First-principles data

rev-vdW-DF2 gives the dissociation of adsorbed Ni(PF₃)₂ into adsorbed Ni(PF₃) and PF₃ on the Al-terminated Ni₂Al₃(101̄1) surface a Ni-P distance in the transition state (breaking bond) of 2.61 Å, a magnitude of the transition state's imaginary frequency (rigid slab) of 47 cm-1, a net Bader charge on the adsorbate in the transition state of -2.05 e and a zero-point correction to the forward barrier of -0.03 eV.